Q: What does DFT-HSE06 give for the tetragonal Sr3CaZn2 (110) surface in P4/mmm, no. 123 (5.5-Å-thick slab) (remark: doubtful: it includes the strain energy of another functional's geometry)?
A: The surface energy is 0.44 J/m2.

Task: estimate the r2SCAN-L result for a neutral Ru vacancy defect (next to 6 Ru and 8 Ti) in monoclinic Ti5Ru8Al3 in P2/m, no. 10 (32-atom simulation cell).
Answer: density of states within about 0.4 eV of the Fermi level 0.504 states/eV per atom

Task: estimate the DFT-r2SCAN result for Ta3WRu2 in Imma.
Answer: formation energy -0.35 eV/atom

Q: What does rVV10 give for a sheet of HfVS2Se2?
A: The density of states within about 0.4 eV of the Fermi level is 0.513 states/eV per atom, the spin polarisation near the Fermi level is 76.91 % and the largest spin moment on one atom is 1.146 μB.

Task: estimate the DFT (LDA) result for the orthorhombic HfPtSi2 (010) surface in Pmn21, no. 31 (11.4-Å-thick slab).
Answer: work function 4.15 eV

Task: estimate the rev-vdW-DF2 result for the tetragonal HfTiAg2 (110) surface in P4mm, no. 99 (9.4-Å-thick slab) (remark: doubtful: it includes the strain energy of another functional's geometry).
Answer: surface energy 1.81 J/m2

Task: estimate the DFT-r2SCAN result for a neutral P vacancy defect in trigonal B6PAs3Sb2 in P3m1, no. 156 (48-atom simulation cell, with respect to the elemental phases) (remark: doubtful: the cell, or its vacuum, may be too small for this result).
Answer: formation energy 3.83 eV

Q: What does DFT-r2SCAN give for the cubic NaMoF6 (001) surface in Fm-3m, no. 225 (4.2-Å-thick slab)?
A: The ionization energy is 5.93 eV.

Q: What does BLYP give for the (100) surface of CsSrCl3 in P4/mbm (15.5 Å film)?
A: The ionization energy is 6.09 eV.

Q: What does MVS give for a neutral N vacancy defect in hexagonal TiTaAlN in P-6m2, no. 187 (32-atom simulation cell)?
A: The density of states within about 0.4 eV of the Fermi level is 0.402 states/eV per atom.

Task: estimate the rVV10 result for a Hf atom occupying a Ti lattice site in trigonal ZrTiSe3Te in P3m1, no. 156 (sublattice concentration 1/4) (remark: doubtful).
Answer: density of states within about 0.4 eV of the Fermi level 0.312 states/eV per atom

Task: estimate the WC result for a neutral Ni antisite on the Ag site in rhombohedral AgNi2IO6 in R3, no. 146 (40-atom simulation cell) (remark: doubtful).
Answer: net spin moment of the cell 9 μB and largest spin moment on one atom 1.511 μB

Q: What does DFT-HSE06 give for YCuSi in P63/mmc?
A: The density of states within about 0.4 eV of the Fermi level is 0.322 states/eV per atom.

Q: What does DFT-PBEsol give for a neutral Li interstitial in In5GaN4As2 in Cm (24-atom cell, from the pure elements) (remark: doubtful: it relaxed to a cell whose proportions differ from the given one's by over 8%)?
A: The formation energy is -0.09 eV.

Task: estimate the DFT-r2SCAN result for a neutral Sc vacancy (site 1 of 3) in Y3Sc5N8 in C2/m (32-atom cell).
Answer: mean outward shift of the defect site's first shell of neighbours 0.145 Å and largest shift of a host atom 0.172 Å

Task: estimate the DFT-HSE06 result for a neutral Zr vacancy defect in monoclinic LaZrTe3 in C2/m, no. 12 (30-atom simulation cell, with respect to the elemental phases) (remark: doubtful: it includes the strain energy of another functional's geometry).
Answer: formation energy 1.90 eV

Task: estimate the r2SCAN+D3(BJ) result for a Bi atom occupying a Se lattice site (next to 1 Pt and 2 Sn) in monoclinic VSn2PtSe8 in P2/m, no. 10 (sublattice concentration 1/16).
Answer: lattice constant a 5.744 Å, lattice constant b 3.711 Å, lattice constant c 13.32 Å, mean distance from the doped site to its 3 nearest neighbours 3.020 Å and change in volume per atom 1.729 %

Task: estimate the DFT-HSE06 result for the orthorhombic Zr4TiZn (010) surface in Cmmm, no. 65 (12.9-Å-thick slab).
Answer: work function 3.66 eV

Q: What does DFT-r2SCAN give for the hexagonal SnBr2 (10-11) surface in P63/m, no. 176 (8.1-Å-thick slab)?
A: The ionization energy is 6.40 eV.

Q: What does PET-MAD-S 1.6 (machine-learned potential) give for tetragonal Al2PBi in I-42d, no. 122?
A: The bulk modulus is 60 GPa.

Task: estimate the DFT-r2SCAN result for monoclinic Ni2GaP in P21/c, no. 14.
Answer: shortest distance between two atoms 2.211 Å

Q: What does DFT-HSE06 give for the orthorhombic BaSrSi (100) surface in Pnma, no. 62 (4.2-Å-thick slab)?
A: The electron affinity is 1.89 eV.

Q: What does DFT-HSE06 give for Mg4Au3Bi in R-3m?
A: The density of states within about 0.4 eV of the Fermi level is 0.258 states/eV per atom.

Q: What does DFT (LDA) give for L10 MnNi?
A: The net magnetic moment is 2.09 μB/atom.